Calculated properties

Compound & Symmetry & System & Method & Calculated E_gap [eV] & measured \\
\hline
ZrTi₅N₆ & No. 12 & - & GGA-PBE & 0.0 & - \\
W₂MoS₅Se & No. 8 & atomically thin sheet, 1L & HSE06@PBE & 2.4 & - \\
Hf₃ZrN₄ (100) surface & No. 44 & 7.8 Å slab & DFT-LDA & 0.0 & - \\
CdHgSSe & R3m & (11-20) surface, 6.5 Å film & HSE & 2.0 & - \\
V₆FeNi & No. 200 & - & revPBE & 0.0 & - \\
TaFe & No. 221 & - & RPBE & 0.0 & - \\
MgCd₂ZnS₄ & No. 156 & - & HSE06@PBE & 2.6 & - \\
ZnTe & F-43m & - & DFT-LDA & 1.3 & band gap = 2.26 eV (bulk) \\